DFT results

wurtzite GaN (P63mc), migration of the Fe_Ga–V_Ga pair, path: the lowest for long-range travel within one plane, charge -3
functional: PBEsol
remark: not checked against measurements
activation energy for migration: 1.84 eV

diffusion of the interstitial H along the Σ7 (321)[-111] symmetric tilt grain boundary in diamond-cubic Si, defect charge state -1
functional: HSE06
remark: not checked against measurements; no finite-size charge correction
ΔE_m ([-111]): 1.00 eV
ΔE_m ([1-45]): 1.00 eV
migration barrier along the easiest direction, referenced to bulk: 0.54 eV

MoN (Pnma), W interstitial migration, a > c > b
functional: r²SCAN
remark: not checked against measurements; the perfect host can distort, which makes this less sure
migration barrier E_m (∥ [010]): 2.43 eV
activation energy for migration in three dimensions: 2.72 eV
solution energy at the highest saddle point, relative to bulk W: 11.23 eV
true interstitial energy above the ground-state configuration on a host lattice site: 0.24 eV
migration barrier for purely interstitial diffusion, without occupying a host lattice site: 2.76 eV

diffusion of the O self-interstitial in bulk rock-salt MgO, defect charge state -2
functional: DD-PBE0
remark: not checked against measurements; no finite-size charge correction
diffusion barrier: 0.34 eV

fcc Cu, migration of the W_Cu–V_Cu pair, path: the lowest for long-range travel
functional: RPBE
activation energy for migration: 1.16 eV

diffusion of the Al self-interstitial in bulk CsCl-type NiAl
functional: PBEsol
remark: not checked against measurements; the defect's lowest form includes an antisite, and might come apart
diffusion barrier: 0.33 eV

CuAl2 (I4/mcm), Na diffusion by exchange with a vacancy, substitutional on the Al site, paired with V_Al
functional: PBEsol on r2SCAN geometries
remark: not checked against measurements; an upper bound; activation energies built on it missed their lab check
activation energy for migration within the (110) plane: 1.45 eV
upper bound on the barrier to 3D long-range migration, E_m: 1.77 eV
maximum saddle-point energy of the dopant-moving jumps, with the lowest dopant–vacancy pair as zero: 0.96 eV

bcc Fe, migration of the Fe vacancy, path: a nearest-neighbour hop
functional: RPBE
activation energy for migration: 0.65 eV